Calculated properties

formula	space group	case	measured	method	remark	result
Nb3Se10V	#6	(001) in-plane biaxial strain of +2%, no out-of-plane cell relaxation	-	r2SCAN+D3(BJ)	-	strain-induced change in total energy 7.052 meV per atom; half-trace of the in-plane stress tensor (compression negative) 2.181 GPa
S3Se3TaV2	#8	-	-	rev-vdW-DF2	-	volume per atom 19.3 A^3/atom
Na3O4Pu	#69	(001) in-plane biaxial strain of +3.6%	-	AM05+U	-	net magnetic moment μ 0.38 μB/atom
Ga2AlN2P	Imm2	-0.5% biaxial strain in the (010) plane	-	r2SCAN	-	computed smallest valence-to-conduction band gap at the same k-point 0.675 eV
AuIr3	#123	-	-	LDA	doubtful: it includes the strain energy of another functional's geometry	E_f 0.20 eV per atom
BaCd5Mg5Sr	#47	-	-	PET-OMat-S (machine-learned potential)	-	Voigt–Reuss–Hill shear modulus 13.09 GPa; Young's modulus (Voigt–Reuss–Hill average) 34.44 GPa; ν (Hill average) 0.316; polycrystalline longitudinal elastic wave velocity vl 3.237 km/s; polycrystalline transverse sound velocity 1.680 km/s; elastic-constant Debye temperature TD 186.3 K
AgLaMgSn2	#119	-	-	PET-MAD-S 1.6 (machine-learned potential)	-	Voigt–Reuss–Hill shear modulus 25.30 GPa; Young's modulus (Voigt–Reuss–Hill average) 66.92 GPa; c11 99.05 GPa; c12 41.63 GPa; c13 45.53 GPa; c33 101.9 GPa
Co7Ir	I4/mmm	-	-	r2SCAN	-	density of states within about 0.2 eV of the Fermi energy 0.856 states/eV per atom; spin polarization near the Fermi level -73.38 %; max. atomic spin moment ms 2.041 μ_B
CuScTe2	#166	-	-	r2SCAN	-	c33 103.4 GPa; c44 6.04 GPa; ν (Hill average) 0.388
As2GaIn3Sb2	#38	(010) in-plane biaxial strain of -2%	-	PBEsol	-	strain-induced change in total energy 7.463 meV per atom; half-trace of the in-plane stress tensor (compression negative) -1.992 GPa
Li3NbO4	#13	-	-	PBEsol	-	Voigt–Reuss–Hill shear modulus 58.87 GPa; Young's modulus (Voigt–Reuss–Hill average) 147.3 GPa; ν (Hill average) 0.251; polycrystalline longitudinal elastic wave velocity vl 6.650 km/s; polycrystalline transverse sound velocity 3.833 km/s
NO3Sr2Ta	#71	at 4 GPa	-	PET-MAD-S 1.6 (machine-learned potential)	-	volume per atom 14.3 A^3/atom
NbSeSi	#129	(001) in-plane biaxial strain of -1.6%	-	HSE06+D3(BJ)	-	density of states within about 0.2 eV of the Fermi energy 0.291 states/eV per atom
hexagonal TeZn	#186	(10-10) in-plane biaxial strain of -1.6%	-	bond-order (force field)	-	strain-induced change in total energy 4.118 meV per atom; half-trace of the in-plane stress tensor (compression negative) -1.521 GPa
NaRb2Se9Ta3	#164	-	-	PBEsol	-	computed band gap 0.00 eV
V2TaNbO8	Cmm2	spins alternating (110) planes	-	r2SCAN+rVV10	-	density of states within about 0.4 eV of the Fermi energy 0.472 states/eV per atom; max. atomic spin moment ms 1.723 μ_B
OZr3	#182	(0001) in-plane biaxial strain of +1%, no out-of-plane cell relaxation	-	PBEsol	-	computed band gap 0.00 eV
S4Se2VZr2	#156	-	-	HSE06+D3(BJ)	-	max. atomic spin moment ms 1.313 μ_B
Cd5ZnS2Te4	Cm	+3% biaxial strain in the (001) plane	-	HSE06	-	longest Zn–neighbour distance in the first coordination sphere 2.391 Å; εzz (z normal to the (001) plane) -2.220 %
LuNaRhSb	#215	-	-	HSE06	doubtful: it includes the strain energy of another functional's geometry	E − E(F-43m ordering) 130.1 meV per atom
Br2Cl2NaTl	#8	-	-	r2SCAN+D3(BJ)	-	CBM effective mass 0.48 m_e
MoFeGaC	P-3m1	-	-	PET-OMat-S (machine-learned potential)	-	c44 97.02 GPa; ν (Hill average) 0.300; polycrystalline longitudinal elastic wave velocity vl 5.814 km/s; polycrystalline transverse sound velocity 3.108 km/s; elastic-constant Debye temperature TD 450.0 K
ε-CW2	-	uniaxial strain ε = +1.6% along [0001]	unstrained CW2 (hexagonal): band gap 0 eV (a metal, no gap)	HSE06	-	computed band gap 0.00 eV
Cu2GaO4Sc	#164	using the Cu2GaAlO4 cell parameters	-	HSE06	-	computed smallest valence-to-conduction band gap at the same k-point 3.329 eV
AlIr4Ta3	#123	-	-	PBEsol+SOC	-	density of states within about 0.2 eV of the Fermi energy 0.629 states/eV per atom
HfMgNi4	#216	(001) in-plane biaxial strain of -1.2%	-	HSE06	-	density of states within about 0.2 eV of the Fermi energy 0.405 states/eV per atom
AgCuHgGeTe4	I-4	-	-	HSE06	-	computed band gap 0.23 eV
AsPb2Sb3Sn2	#12	-	-	PET-OMAD-S (machine-learned potential)	-	volume per atom 28.1 A^3/atom
AgNi3Cu2	P-3m1	on the lattice of CoNi3Cu2	-	PBEsol	-	polycrystalline transverse sound velocity 2.975 km/s; elastic-constant Debye temperature TD 452.1 K
ScHfLuTi5	Amm2	-	-	r2SCAN	-	computed band gap 0.00 eV
MoPd4Ag	Pmmm	+1.2% biaxial strain in the (010) plane	-	PBEsol	-	computed band gap 0.00 eV
Fe2Si	#123	alternating spin-up and spin-down (110) planes	-	r2SCAN-L	doubtful: it includes the strain energy of another functional's geometry	energy difference E − E(FM start) 68.18 meV per Fe atom